First-principles data

* 4H-silicon carbide, vacancy-Cl pair (V_Si–Cl_C), 4H polytype, charge +1, spin 1, on the hexagonal site of Si and the quasi-cubic site of C, about Cs symmetry, nucleus: C with 3 Si at 1.82 to 1.83 Å, 3.33 Å from the atom with the most spin: HSE isotropic ¹³C hyperfine coupling a 56.4 MHz, axial ¹³C hyperfine coupling b (A∥ = a + 2b) 19.1 MHz, net spin on the atom (in its Voronoi cell) 0.440 electrons, net s spin on the atom (in its PAW sphere) 0.023 electrons, net p spin on the atom (in its PAW sphere) 0.222 electrons